Simulation summary

At the full matrix elements in PBEsol, on HSE06's bands level, Al$_2$Cu$_2$Te$_3$S (space group C2) shows a hole mobility calculated with full matrix elements of 280 cm2/V·s.
According to full matrix elements in PBEsol, on HSE06's bands, Sn$_3$SrS$_4$ (space group Pm) has a hole mobility calculated with full matrix elements of 79 cm2/V·s.
At the full matrix elements in PBEsol, on HSE06's bands level, tin disulfide (space group P4$_2$/nmc) shows a hole mobility calculated with full matrix elements of 4 cm2/V·s.
At the full matrix elements in PBEsol, on HSE06's bands level, β-gallium(II) sulfide shows a hole mobility calculated with full matrix elements of 60 cm2/V·s.
At the full matrix elements in PBEsol, on HSE06's bands level, AlInO$_3$ (space group P6$_3$/mmc) shows a hole mobility calculated with full matrix elements of 9.7 cm2/V·s.
At the full matrix elements in PBEsol, on HSE06's bands level, antiperovskite Mg$_3$SbN (carriers: holes) shows a hole mobility calculated with full matrix elements of 260 cm2/V·s.
At the full matrix elements in PBEsol, on HSE06's bands level, aluminum arsenide shows a hole mobility calculated with full matrix elements of 200 cm2/V·s.
At the full matrix elements in PBEsol, on HSE06's bands level, chalcopyrite cadmium silicon phosphide shows a hole mobility calculated with full matrix elements of 310 cm2/V·s.
According to full matrix elements in PBEsol, on HSE06's bands, ilmenite-type cadmium metagermanate has a hole mobility calculated with full matrix elements of 3 cm2/V·s.
At the full matrix elements in PBEsol, on HSE06's bands level, huanzalaite (magnesium tungstate) (carriers: holes) shows a hole mobility calculated with full matrix elements of 4 cm2/V·s.
At the full matrix elements in PBEsol, on HSE06's bands level, CsErTe2 (space group P63/mmc) shows a hole mobility calculated with full matrix elements of 19 cm2/V·s.
According to full matrix elements in PBEsol, on HSE06's bands, CdMg$_2$Se$_3$ (space group Cc) has a hole mobility calculated with full matrix elements of 21 cm2/V·s.